Computed values

tetragonal Hf2ZrSiO8 (space group I-4m2) was studied in PBE0@PBE, where its computed band gap equals 6.74 eV.